According to G0W0@ωB97X-D3(BJ)//ωB97X-D3(BJ), gaseous Co(NH2)(chd) (name: amido(1,3-cyclohexadiene)cobalt) (remark: not checked against measurements; a ground state's spin is unsure) has an ionization energy of occupied level 13, counted from the highest, degenerate levels grouped of 11.1 eV, an ionization energy of occupied level 14, counted from the highest, degenerate levels grouped of 11.4 eV, an ionization energy of occupied level 15, counted from the highest, degenerate levels grouped of 11.8 eV, an ionization energy of occupied level 16, counted from the highest, degenerate levels grouped of 11.9 eV, an ionization energy of occupied level 17, counted from the highest, degenerate levels grouped of 11.9 eV and an ionization energy of occupied level 18, counted from the highest, degenerate levels grouped of 12.1 eV.